Computed values

Crystal & Symmetry & Theory & Result \\
\hline
Cs$_2$SnSb$_2$ & #72 & r2SCAN+rVV10 & mean Bader charge (Cs) 0.74 e; mean Bader charge (Sn) 0.29 e; mean Bader charge (Sb) -0.88 e \\
Y$_3$Au$_4$Al$_2$ & #38 & DFT-r2SCAN & mean Bader charge (Y) 1.78 e; mean Bader charge (Au) -1.94 e; mean Bader charge (Al) 1.22 e \\
Ta$_2$Ga$_3$ & #12 & DFT-r2SCAN & mean Bader charge (Ta) 0.55 e; mean Bader charge (Ga) -0.36 e \\
Rb3KNp2Te6 & C2/m & r2SCAN+rVV10 & mean Bader charge (Rb) 0.78 e; mean Bader charge (K) 0.78 e; mean Bader charge (Np) 1.73 e; mean Bader charge (Te) -1.10 e \\
Ni5IrZn4 & P4/mmm & DFT-r2SCAN & mean Bader charge (Ni) -0.12 e; mean Bader charge (Ir) -0.30 e; mean Bader charge (Zn) 0.23 e \\
V4Cr3 & Cm & DFT-r2SCAN & mean Bader charge (V) 0.28 e; mean Bader charge (Cr) -0.37 e \\
Cu14AuAl & Amm2 & DFT-r2SCAN & mean Bader charge (Cu) -0.04 e; mean Bader charge (Au) -1.10 e; mean Bader charge (Al) 1.70 e \\
ZrNb3 & Cmcm & DFT-r2SCAN & mean Bader charge (Zr) 0.80 e; mean Bader charge (Nb) -0.27 e \\
CaMo$_6$S$_8$ & #148 & DFT-r2SCAN & mean Bader charge (Ca) 1.58 e; mean Bader charge (Mo) 1.02 e; mean Bader charge (S) -0.96 e \\
FeRu2Ir3 & P21/m & DFT-r2SCAN & mean Bader charge (Fe) 0.72 e; mean Bader charge (Ru) 0.17 e; mean Bader charge (Ir) -0.35 e \\
Hf$_2$Zr$_3$Zn & #123 & DFT-r2SCAN & mean Bader charge (Hf) -0.12 e; mean Bader charge (Zr) 0.55 e; mean Bader charge (Zn) -1.14 e \\
Ag$_8$Te$_2$S & #12 & DFT-r2SCAN & mean Bader charge (Ag) 0.18 e; mean Bader charge (Te) -0.32 e; mean Bader charge (S) -0.76 e \\
Ti3FeAl3Si2 & P-62m & DFT-r2SCAN & mean Bader charge (Ti) 1.28 e; mean Bader charge (Fe) -3.58 e; mean Bader charge (Al) 1.59 e; mean Bader charge (Si) -2.52 e \\
La$_2$Rh$_3$In & #166 & DFT-r2SCAN & mean Bader charge (La) 1.32 e; mean Bader charge (Rh) -0.94 e; mean Bader charge (In) 0.17 e \\
ZrRuSi & #189 & DFT-r2SCAN & mean Bader charge (Zr) 1.64 e; mean Bader charge (Ru) -0.94 e; mean Bader charge (Si) -0.70 e \\
C$_{16}$H$_{36}$N$_4$NiO$_4$P$_2$S$_4$ & #2 & r2SCAN+rVV10 & mean Bader charge (S) -0.54 e \\
Ba$_2$PtP$_2$ & #12 & r2SCAN+rVV10 & mean Bader charge (Ba) 1.29 e; mean Bader charge (Pt) -0.78 e; mean Bader charge (P) -0.90 e \\
Cs$_2$TiBr$_4$Cl$_2$ & #12 & r2SCAN+rVV10 & mean Bader charge (Cs) 0.86 e; mean Bader charge (Ti) 2.01 e; mean Bader charge (Br) -0.61 e; mean Bader charge (Cl) -0.65 e \\
ZnHSe & C2/m & r2SCAN+rVV10 & mean Bader charge (Zn) 0.81 e; mean Bader charge (H) -0.01 e; mean Bader charge (Se) -0.80 e \\
Ce3ZnAlS7 & P63 & DFT-r2SCAN & mean Bader charge (Ce) 1.94 e; mean Bader charge (Zn) 0.78 e; mean Bader charge (Al) 2.35 e; mean Bader charge (S) -1.28 e \\
C$_{18}$H$_{10}$BF$_2$N$_3$ & #2 & r2SCAN+rVV10 & mean Bader charge (C) 0.16 e; mean Bader charge (H) 0.09 e; mean Bader charge (B) 2.43 e; mean Bader charge (N) -1.45 e; mean Bader charge (F) -0.86 e \\
MnFe$_5$Ge$_3$ & #162 & DFT-r2SCAN & mean Bader charge (Mn) 0.49 e; mean Bader charge (Fe) 0.15 e; mean Bader charge (Ge) -0.41 e \\
Sr$_2$TcO$_3$N & #63 & DFT-r2SCAN & mean Bader charge (Sr) 1.58 e; mean Bader charge (Tc) 2.04 e; mean Bader charge (O) -1.34 e; mean Bader charge (N) -1.20 e \\
C13H16N4O3 & P-1 & r2SCAN+rVV10 & mean Bader charge (C) 0.45 e; mean Bader charge (H) 0.13 e; mean Bader charge (O) -1.20 e; mean Bader charge (N) -1.07 e \\